Simulation summary

At the PET-MAD-S 1.6 (machine-learned potential) level, GaB2P2Sb (P3m1) shows a shear modulus (VRH average) of 80.13 GPa, a Hill-averaged Young's modulus of 192.7 GPa, a C11 of 217.3 GPa, a C12 of 55.66 GPa, a C13 of 40.72 GPa and a C33 of 264.0 GPa.

According to PET-OMat-S (machine-learned potential), Al3ZnAu4Sr2 (P-4m2) has a shear modulus (VRH average) of 16.25 GPa, a Hill-averaged Young's modulus of 45.18 GPa, a C11 of 96.16 GPa, a C12 of 38.80 GPa, a C13 of 67.47 GPa and a C33 of 87.63 GPa.